Calculated properties

crystal  symmetry  case  functional  remark  E_form [eV]
SnGe9Si6  R3m  neutral Va_Si (site 4 of 6), 48-atom cell, from the pure elements  vdW-DF-cx  doubtful: it includes the strain energy of another functional's geometry  0.6
HfZrCr4  F-43m  neutral Cr_Hf, 24-atom cell, from the pure elements  MS2  doubtful: it includes the strain energy of another functional's geometry  1.7
InGaSe2  P3m1  neutral Va_Se (site 4 of 4), 32-atom cell, from the pure elements  DFT (LDA)  doubtful: it includes the strain energy of another functional's geometry  2.9
RbLiPbCl6  P312  neutral Kr_i, 27-atom cell, from the pure elements  SevenNet-l3i5 (machine-learned potential)  -  1.5
Dion–Jacobson CsBiNb2O7  -  neutral Va_Nb, 44-atom cell, from the pure elements  vdW-DF-cx  doubtful: it includes the strain energy of another functional's geometry  12.7
Rb3MnH5  I4/mcm  neutral Va_H (1-fold site), 36-atom cell, from the pure elements  DFT-HSE06  not the ground state; doubtful: the run may have ended in a false, metastable or unconverged electronic or spin state  1.3
Mo2Al  P-3m1  neutral Va_Al, 27-atom cell, Al-rich  OFR2  doubtful: it includes the strain energy of another functional's geometry  2.8
CaSb3  C2/m  neutral Ca_Sb (3-fold site), 32-atom cell, Sb-rich  DFT-HSE06  doubtful: it includes the strain energy of another functional's geometry  1.2